Simulation summary

r2SCAN+rVV10 run on orthorhombic RaCu2TiS4 [P2221] finished: formation energy = -1.3 eV/atom
r²SCAN run on monoclinic W2P [P21/m] finished: formation energy = -0.2 eV/atom
GGA-PBEsol run on hexagonal TiMo2In2C2 [P63/mmc] finished: formation energy = -0.4 eV/atom
r2SCAN+rVV10 run on Cu2In3 [I4/mmm] finished: formation energy = 0.1 eV/atom